{"compound": "wet-etch step in which aqueous NH2OH, reacting through its O, breaks the Hf-O bond of Hf(OH)3-OHf(OH)3 (cluster model for HfO2)", "system": "plus 3 explicit H2O, etchant conc. 1 M, route beginning with attachment of the incoming group to the metal", "method": "ωB97M-V/SMD//B3LYP-D4", "remark": "this method missed its lab check; the metal has fewer neighbors than in many solids, so may react far more easily than its film; the metal may hold too few waters; ωB97M-V's barriers on metals are below measured ones; forms with a further bridge, which can be much lower, were left out", "Gibbs energy of activation at 25 °C taken as the largest increase from the reactants or any preceding minimum [kJ/mol]": 56.6, "lg(k/s⁻¹) per bond from Eyring theory at 25 °C and c(etchant) = 1 mol/L": 2.9}
{"compound": "oxidation of the Si–Ge bond in the SiGe cluster model Si(GeH3)(OH)F-GeH3 by HO2⁻ in water", "system": "3 more waters included explicitly, 1 mol dm⁻³ etchant, oxidation proceeds stepwise", "method": "ωB97M-V/C-PCM//B3LYP-D4", "remark": "this method missed its lab check; ωB97M-V's barriers for Ge and SiGe are far above those from measured etch rates", "Gibbs energy of activation at 25 °C taken as the largest increase from the reactants or any preceding minimum [kJ/mol]": 43.3, "lg(k/s⁻¹) per bond from Eyring theory at 25 °C and c(etchant) = 1 mol/L": 5.2}
{"compound": "HF2⁻-induced Si–O bond scission in Si(CH3)F2–OSiH3 (low-k OSG cluster model) in aqueous solution", "system": "3 additional explicit H₂O, etchant at 1 mol L⁻¹, alternative pathway (associative) rather than the lowest found", "method": "ωB97M-V/C-PCM//B3LYP-D4", "remark": "this method missed its lab check; the vibrations don't confirm a saddle", "Gibbs energy of activation at 25 °C taken as the largest increase from the reactants or any preceding minimum [kJ/mol]": 58.5}
{"compound": "oxidation of the Si–Ge bond in the SiGe cluster model Si(GeH3)(SiH3)(OH)-GeH3 by HO2⁻ in water", "system": "3 more waters included explicitly, 1 mol dm⁻³ etchant, oxidation proceeds stepwise", "method": "r²SCAN-D4/SMD//B3LYP-D4", "remark": "this method missed its lab check; ωB97M-V's barriers for Ge and SiGe are far above those from measured etch rates", "Gibbs energy of activation at 25 °C taken as the largest increase from the reactants or any preceding minimum [kJ/mol]": 38.3, "lg(k/s⁻¹) per bond from Eyring theory at 25 °C and c(etchant) = 1 mol/L": 6.1}
{"compound": "aqueous cleavage of the Si-H bond of Si(OH)-H on an edge of a ten-atom cage cut from silicon and capped with H, as on a (100) face (a cluster model of silicon) by OH⁻ with N(CH3)4⁺", "system": "3 additional explicit water molecules, 1 M preassociated etchant, alternative associative pathway, not the lowest path found", "method": "ωB97M-V/SMD//B3LYP-D4", "remark": "this method missed its lab check", "Gibbs energy of activation at 25 °C taken as the largest increase from the reactants or any preceding minimum [kJ/mol]": 52.8}
{"compound": "wet chemical oxidation of the Si-Ge bond in SiGe (cluster model SiH(OH)2-GeH3) by aqueous H2SO5", "system": "3 more explicit waters, c(etchant) = 1 mol/L, etchant preassembled, oxidation in multiple steps", "method": "ωB97M-V/C-PCM//B3LYP-D4", "remark": "this method missed its lab check; ωB97M-V's barriers for Ge and SiGe are far above those from measured etch rates", "Gibbs energy of activation at 25 °C taken as the largest increase from the reactants or any preceding minimum [kJ/mol]": 85.7, "log10(k_Eyring/s⁻¹) per bond at 25 °C with 1 mol/L pre-associated etchant": -2.2}
{"compound": "solution-phase (water) cleavage of Ge-H in cluster Ge(SiH3)3-H representing SiGe, by H2O aided by NH3", "system": "1 M etchant, +3 explicit H2O, direct reaction, no adduct formed", "method": "ωB97M-V/C-PCM//B3LYP-D4", "remark": "this method missed its lab check; ωB97M-V's barriers for Ge and SiGe are far above those from measured etch rates", "Gibbs energy of activation at 25 °C taken as the largest increase from the reactants or any preceding minimum [kJ/mol]": 155.7, "lg(k/s⁻¹) per bond from Eyring theory at 25 °C and c(etchant) = 1 mol/L": -14.5}
{"compound": "aqueous Ge–H oxidation of Ge, modeled by the cluster Ge(GeH3)2(OH)-H, with HO2⁻ as the oxidizing agent", "system": "pathway other than the lowest located, oxidation via two or more elementary steps, 3 additional waters treated explicitly, 1 molar etchant", "method": "r²SCAN-D4/SMD//B3LYP-D4", "remark": "this method missed its lab check; rough, as a constrained structure stands in for a saddle; ωB97M-V's barriers for Ge and SiGe are far above those from measured etch rates", "Gibbs energy of activation at 25 °C taken as the largest increase from the reactants or any preceding minimum [kJ/mol]": 77.0}
{"compound": "aqueous cleavage of the Zn-O bond of Zn(OH)(H2O)2-OZn(OH)(H2O)2 (a cluster model of an oxide of In, Ga, Zn or Sn, such as IGZO or ITO) by HF2⁻ with NH4⁺", "system": "explicit solvation by 3 extra waters, 1 molar etchant in preassociated form, bond from metal to entering group formed first", "method": "r²SCAN-D4/SMD//B3LYP-D4", "remark": "this method missed its lab check; the metal has fewer neighbors than in many solids, so may react far more easily than its film; the metal may hold too few waters; ωB97M-V's barriers on metals are below measured ones; forms with a further bridge, which can be much lower, were left out", "ΔG‡ at 25 °C (maximum rise in G from the reactants or any prior on- or off-path minimum) [kJ/mol]": 53.2, "log10(k_Eyring/s⁻¹) per bond at 25 °C with 1 mol/L pre-associated etchant": 3.5}
{"compound": "aqueous cleavage of the Si-As bond of SiF3-AsH2 (a cluster model of arsenic-doped silicon) by HF", "system": "3 additional explicit H₂O, etchant at 1 mol L⁻¹, alternative pathway (associative) rather than the lowest found", "method": "ωB97M-V/C-PCM//B3LYP-D4", "remark": "this method missed its lab check; a structure keeps a stray imaginary mode", "Gibbs energy of activation at 25 °C taken as the largest increase from the reactants or any preceding minimum [kJ/mol]": 58.2}
{"compound": "cleavage of the Si–O bond by aqueous F⁻ in the SiH(GeH3)2-OH cluster model of SiGe", "system": "3 additional explicit H₂O, etchant at 1 mol L⁻¹, associative reaction path", "method": "PBE0-D3(BJ)/SMD//B3LYP-D4", "remark": "this method missed its lab check; rough, as its top isn't a saddle", "Gibbs energy of activation at 25 °C taken as the largest increase from the reactants or any preceding minimum [kJ/mol]": 90.3, "lg(k/s⁻¹) per bond from Eyring theory at 25 °C and c(etchant) = 1 mol/L": -3.0}
{"compound": "Ti–N bond breaking by HF2⁻(aq) in the Ti(OH)3-NHTi(OH)3 cluster model of an oxidized Ti nitride surface", "system": "plus 3 explicit H2O, etchant conc. 1 M, route beginning with attachment of the incoming group to the metal", "method": "LC-ωPBE-D3(BJ)/SMD//B3LYP-D4", "remark": "this method missed its lab check; the metal has fewer neighbors than in many solids, so may react far more easily than its film; the metal may hold too few waters; ωB97M-V's barriers on metals are below measured ones; forms with a further bridge, which can be much lower, were left out", "Gibbs energy of activation at 25 °C taken as the largest increase from the reactants or any preceding minimum [kJ/mol]": 21.8, "lg(k/s⁻¹) per bond from Eyring theory at 25 °C and c(etchant) = 1 mol/L": 9.0}